First-principles data

Co-Pd-Pt-Ni compound Co2PdPtNi8 [C2/m]; DFT (r2SCAN); mean atomic volume 11.5 Å³/atom